## hybrid organosilica glass (SiCOH) with CH₂ substituted for one in four bridging oxygens (simulation cell Si₃₂C₁₆O₄₈H₃₂), reaction Si-O + HCl → Si-Cl + H-O of one molecule with one Si-O bond, at one Si–O–Si linkage of 134°, 1.63 Å breaking bond selected for a low-energy saddle point, target Si bonded to 2 O and 2 C, leaving O to 2 Si
transition-state theory on r2SCAN+rVV10 results
remark: not checked against measurements; the glass is a bond-switching model; the attacked bond doesn't fully break; no tunnelling or back reaction
log10(A/s⁻¹) at 900 °C (ZPE term included in A): 11.7

## hydrogenated a-SiCN containing 39 atom % H (Si₃₆N₂₂C₂₈H₅₄ supercell), reaction Si-C + HF → Si-F + H-C of one molecule with one Si-C bond, one typical scissile bond of 1.85 Å, first coordination shell of the attacked Si: 1 H, 1 N, 2 C, of the leaving C: 1 H, 3 Si at 106°, 110° and 116° from the bond
transition-state theory on r2SCAN+rVV10 results
remark: not checked against measurements; the glass is a bond-switching model; no tunnelling or back reaction
log10(A/s⁻¹) at 25 °C (ZPE term included in A): 13.7
log10 of the first-order rate constant in s⁻¹ at 400 °C for a molecule adjacent to the bond: -5.3
decadic logarithm of the rate in s⁻¹, normalised per bond, with the dissolved molecules in equilibrium with 1 bar of gas at 400 °C: -7.1
log10(A/s⁻¹) at 400 °C (ZPE term included in A): 12.8
log10 of the first-order rate constant in s⁻¹ at 900 °C for a molecule adjacent to the bond: 2.2
decadic logarithm of the rate in s⁻¹, normalised per bond, with the dissolved molecules in equilibrium with 1 bar of gas at 900 °C: -1.6

## a-SiBCN containing 8 at.% H (Si₂₈B₂₄N₅₄C₈H₁₀ cell), reaction B-C + H2O → B-OH + H-C of one molecule with one B-C bond, local environment of one typical 1.6 Å bond: 2 N and 1 C around the attacked B, 4 B around the leaving C, whose remaining bonds make 108°, 118° and 119° with that bond
transition-state theory on r2SCAN+rVV10 results
remark: not checked against measurements; the glass is a bond-switching model; no tunnelling or back reaction
log10(A/s⁻¹) at 25 °C (ZPE term included in A): 14.5
log10(A/s⁻¹) at 400 °C (ZPE term included in A): 13.3
log10(A/s⁻¹) at 900 °C (ZPE term included in A): 13.0

## silicon-rich hydrogenated amorphous silicon nitride (SiN:H) with 13% H (modelled as Si52N56H16), reaction Si-N + NH3 → Si-NH2 + H-N of one molecule with one Si-N bond, at one 1.78 Å bond picked as typical, with the attacked Si bonded to 3 N and 1 Si, and the leaving N to 3 Si at angles of 116° and 122° to the bond
transition-state theory on r2SCAN+rVV10 results
remark: not checked against measurements; the glass is a bond-switching model; the attacked bond doesn't fully break; no tunnelling or back reaction
log10(A/s⁻¹) at 900 °C (ZPE term included in A): 11.7

## organosilica glass (SiCOH) with Si:CH3 = 3:1 (model composition Si₃₀C₁₀O₅₅H₃₀), reaction Si-O + H2O → Si-OH + H-O of one molecule with one Si-O bond, for one representative 1.62 Å Si–O bond, attacked Si coordinated by 4 O, leaving O by 2 Si, Si–O–Si angle 132°
transition-state theory on r2SCAN+rVV10 results
remark: not checked against measurements; the glass is a bond-switching model; no tunnelling or back reaction
log10(A/s⁻¹) at 900 °C (ZPE term included in A): 11.5

## SiO₂ (amorphous), reaction Si-O + H2O → Si-OH + H-O of one molecule with one Si-O bond, for one representative 1.63 Å Si–O bond, attacked Si coordinated by 4 O, leaving O by 2 Si, Si–O–Si angle 142°
transition-state theory on r2SCAN+rVV10 results
remark: not checked against measurements; a learned potential made the glass; rough, as the saddle's unstable mode wasn't resolved; no tunnelling or back reaction
log10(A/s⁻¹) at 900 °C (ZPE term included in A): 10.8

## P-doped amorphous SiO2 (PSG) with eight Si atoms for every P atom (simulation cell Si₃₂P₄O₇₄), reaction P-O + NH3 → P-NH2 + H-O of one molecule with one P-O bond, at a representative 1.55 Å P–O bond, attacked P coordinated by 4 O, leaving O by 1 P and 1 Si, P–O–Si angle 147°
transition-state theory on r2SCAN+rVV10 results
remark: not checked against measurements; the glass is a bond-switching model; no tunnelling or back reaction
log10(A/s⁻¹) at 900 °C (ZPE term included in A): 11.5

## amorphous SiOCN with 11% H (modelled as Si40O40N18C10H14), reaction Si-N + HCl → Si-Cl + H-N of one molecule with one Si-N bond, at one 1.69 Å bond picked for a low transition state, with the attacked Si bonded to 2 O and 2 N, and the leaving N to 1 H and 2 Si at angles of 117° and 135° to the bond
transition-state theory on r2SCAN+rVV10 results
remark: not checked against measurements; the glass is a bond-switching model; the highest of 2 saddles; the attacked bond doesn't fully break; a higher saddle may lie on the way; no tunnelling or back reaction
log10(A/s⁻¹) at 900 °C (ZPE term included in A): 11.2

## borophosphosilicate glass (Si₂₈B₆P₄O₇₅, B:P:Si = 3:2:14), reaction P=O + HF → P(F)-OH of one molecule with one P=O bond, at one 1.46 Å bond picked for a low transition state and for a low product, with the attacked P bonded to 4 O, and the double bond's O to 1 P
transition-state theory on r2SCAN+rVV10 results
remark: not checked against measurements; the glass is a bond-switching model; other bonds change too; the highest of 2 saddles; no tunnelling or back reaction
log10(A/s⁻¹) at 25 °C (ZPE term included in A): 13.6
log10 of the first-order rate constant in s⁻¹ at 400 °C for a molecule adjacent to the bond: 9.0
decadic logarithm of the rate in s⁻¹, normalised per bond, with the dissolved molecules in equilibrium with 1 bar of gas at 400 °C: 5.3
log10(A/s⁻¹) at 400 °C (ZPE term included in A): 12.9
log10 of the first-order rate constant in s⁻¹ at 900 °C for a molecule adjacent to the bond: 10.5
decadic logarithm of the rate in s⁻¹, normalised per bond, with the dissolved molecules in equilibrium with 1 bar of gas at 900 °C: 5.3

## amorphous SiO2 with one OH group to six Si (modelled as Si36O75H6), reaction Si-O + H2O → Si-OH + H-O of one molecule with one Si-O bond, at one 1.62 Å bond picked as typical, with the attacked Si bonded to 4 O, and the leaving O to 2 Si at an angle of 131° to the bond
transition-state theory on r2SCAN+rVV10 results
remark: not checked against measurements; the glass is a bond-switching model; no tunnelling or back reaction
log10(A/s⁻¹) at 900 °C (ZPE term included in A): 12.0

## amorphous SiOC (9 at.% C, no H, modeled as Si₄₂C₁₀O₆₄), reaction Si-C + NH3 → Si-NH2 + H-C of one molecule with one Si-C bond, r(Si–C) = 1.94 Å, one bond selected for low ETS, attacked Si CN = 3 (O) + 1 (C), leaving C CN = 4 (Si), θ(Si–C–Si) = 106°/110°/114° to this bond
transition-state theory on r2SCAN+rVV10 results
remark: not checked against measurements; the glass is a bond-switching model; no tunnelling or back reaction
log10(A/s⁻¹) at 25 °C (ZPE term included in A): 13.8
log10 of the first-order rate constant in s⁻¹ at 400 °C for a molecule adjacent to the bond: 5.6
decadic logarithm of the rate in s⁻¹, normalised per bond, with the dissolved molecules in equilibrium with 1 bar of gas at 400 °C: 2.4
log10(A/s⁻¹) at 400 °C (ZPE term included in A): 12.9
log10 of the first-order rate constant in s⁻¹ at 900 °C for a molecule adjacent to the bond: 8.4
decadic logarithm of the rate in s⁻¹, normalised per bond, with the dissolved molecules in equilibrium with 1 bar of gas at 900 °C: 3.3

## amorphous hydrogenated silicon nitride (SiN:H) with 20 atomic percent hydrogen (simulation cell Si₄₄N₆₂H₂₆), reaction Si-H + H2S → Si-SH + H2 of one molecule with one Si-H bond, one typical 1.48 Å Si–H bond, bonded neighbours: 2 H and 2 N for the target Si, 1 Si for the outgoing H
transition-state theory on r2SCAN+rVV10 results
remark: not checked against measurements; the glass is a bond-switching model; other bonds change too; includes the molecule's move from another atom, where it may react more easily; no tunnelling or back reaction
log10(A/s⁻¹) at 25 °C (ZPE term included in A): 14.3
log10 of the first-order rate constant in s⁻¹ at 400 °C for a molecule adjacent to the bond: 5.6
log10(A/s⁻¹) at 400 °C (ZPE term included in A): 13.8
log10 of the first-order rate constant in s⁻¹ at 900 °C for a molecule adjacent to the bond: 9.0
log10(A/s⁻¹) at 900 °C (ZPE term included in A): 13.7